Simulation summary

Sc₂Mg₂O [Fd-3m]
functional: r2SCAN+rVV10
magnetic moment per atom: 0.00 μ_B/atom